Computed values

The band of the O-H stretch of hydrogen-bonded OH bonded to Si (the lower in wavenumber of 2 such; one mode per cell) at the reacting site after the step O-SiMe3* + SiH(NMe2)3 → O-SiH(NMe2)2* + SiMe3(NMe2) (earlier: SiMe3(NMe2) binds at O-H and loses NMe2 as HNMe2) on alpha-cristobalite SiO2 (101) surface carrying 4.9 × 10¹⁴ single silanols/cm² (A_cell = 1.6 nm²) was studied in r²SCAN+rVV10 (remark: the product may have lower forms), where its ⟨d⟩ of the stretching bonds equals 1.014 angstrom, its Cartesian spring constant between the bonded atoms along the internuclear axis equals 28.0 eV/Å² and its H-bond length d(H···N) equals 1.67 angstrom.
Within r²SCAN molecular dynamics, one impact of a neutral 35 eV Ar atom on initially bare Si(100), with buckled dimers (p(2×2)), after adding 13.5 F per nm² (incident along the normal, on a line that passes 0.72 Å from F 1.0 Å above the top and 1.81 Å from Si 0.2 Å below the top, slab at 0 K, depths below the host's highest atom, negative above it) (remark: one trajectory, not a mean) is found to have a depth of the incident particle at 32.2 fs of -1.12 angstrom, a depth of the incident particle at 42.5 fs of -0.77 angstrom, a depth of the incident particle at 77.8 fs of -0.50 angstrom, a depth of the incident particle at 129.4 fs of -0.65 angstrom, a depth of the incident particle at 198.4 fs of -1.77 angstrom and a depth of the incident particle at 258.4 fs of -2.99 angstrom.
An O atom (neighbours In at 2.08 Å (which has 6 O), In at 2.11 Å (6 O), In at 2.16 Å (5 O)) in non-crystalline In-Zn oxide of metal composition In:Zn = 1:1 (quenched sample no. 7, free of defects, convolved with a 1 eV broadening function, energies calibrated on the observed peak of ZnO) was studied in r²SCAN with a full core hole (remark: such values missed their lab check; a learned potential made the glass), where its onset energy of the oxygen K-edge NEXAFS spectrum at the 0.25 Mb level equals 531.05 eV, its centroid energy of the O K-edge absorption spectrum between 528 and 548 eV equals 538.11 eV, its O K-edge XANES peak energy (peak 1 of 5) equals 532.3 eV, its position of the 2nd of 5 oxygen K-edge absorption peaks equals 534.2 eV, its hν at O K-edge XAS peak 3 of 5 equals 536.6 eV and its O K-edge XANES peak energy (peak 4 of 5) equals 539.5 eV.
Within RPBE//rev-vdW-DF2, the reaction Si3H8* → SiH3SiH2* + SiH3* on Si-terminated PtSi(011) (axes b < a < c) precovered with 6.3 Cl per nm² (lateral cell area: 1.58 nm²) (remark: the reactant is unbound in this method, so this means little) is found to have an activation energy from the adsorbed reactant of 2.82 eV.
A substitutional Ru impurity at the Si site in hafnon (HfSiO4) was studied in DFT-r2SCAN (remark: the spin is unsure), where its on-site magnetic moment of Ru in the +2 charge state, integrated over the PAW sphere equals 1.09 μB, its on-site magnetic moment of Ru in the -1 charge state, integrated over the PAW sphere equals 0.78 μB and its on-site magnetic moment of Ru in the -3 charge state, integrated over the PAW sphere equals 0.90 μB.
Within DD-r²SCAN, the Y–H complex (Y(Zr)–H(i)) in Hf1 O4 Zr1 (Pc) (ordered alloy, lowest-energy configuration for each charge state) (remark: not checked against measurements) is found to have an Ω_rel at q = 0 of 7.4 Å3, a dE_f/dε for biaxial strain in the (001) plane, tension positive, q = 0 of -132 meV/% and a strain coefficient of the formation energy for uniaxial stress along [100], tension positive, charge state q = 0 of -38 meV/%.
W/Pt(100), single adatom at a close-packed step was studied in transition-state theory on r²SCAN+rVV10 (remark: this method missed its lab check on barriers; the adatom is metastable, as it's lower once it enters or rearranges the surface), where its step-down hop rate per path at 25 °C equals 2.7e-26 s⁻¹, its step-down hop rate per path at 100 °C equals 1.2e-18 s⁻¹, its step-down hop rate per path at 250 °C equals 6.6e-10 s⁻¹ and its step-down hop rate per path at 400 °C equals 4.5e-05 s⁻¹.
amorphous Ti38B25N37 with one added Zn atom (initially placed in the largest voids and relaxed, averaged over sites) was studied in DFT-r2SCAN (remark: a learned potential made the glass), where its net Bader charge on Zn at the saddle point of the lowest-barrier jump equals 0.38 e, its Bader volume of Zn at the saddle point of the lowest-barrier hop equals 13.3 Å3, its magnetic moment of Zn at the saddle point of the lowest-barrier hop equals 0 μB and its shortest interatomic distance to Zn at the saddle point of the minimum-barrier jump equals 2.06 angstrom.
An ordered monolayer of the carboxylic acid C7HF5O2 (R-COOH → RCOO* + ½ H2, R = pentafluorophenyl) on bare TiN(100) (2.8 molecules per nm², 1 per cell) was studied in optB88-vdW on rev-vdW-DF2 geometries (remark: this kind of calculation missed its lab check; such changes were mostly too negative; noisy by about 0.05 eV), where its work function shift ΔΦ on coating equals 1.18 eV.
Within DD-RSH-CAM, Pt on Al's site in GaAlSb2 (P-4m2) (an ordered alloy) (remark: this charge state isn't settled) is found to have a nearest-neighbour Pt–Sb distance, charge state +1 of 2.56 angstrom and an off-center displacement of Pt (charge state +1) of 0.17 angstrom.
Within PBE0-D3(BJ)//ωB97X-D3(BJ), the vapor-phase exchange reaction of IrCl3 with SiH3N(CH3)2 yielding Ir(N(CH3)2)Cl2 and SiH3Cl (remark: not checked against measurements; strong spin-orbit coupling is left out) is found to have an enthalpy of the singlet transition state relative to the separated reactants at 298 K of -53.1 kJ mol⁻¹.
Mo at the coincidence interface of Ir(111) with bcc Ta(110) (solute on the most open Ir site, 0.77 nm² per solute atom, 6:5 surface-cell match, 19.5° rotation, Ta strain 0.8% and -1.3%) was studied in DFT-r2SCAN (remark: not checked against measurements; an idealized interface, with no sites tried inside the Ta), where its impurity segregation energy with respect to the substitutional position in bulk Ir (negative = attractive) equals 0.97 eV.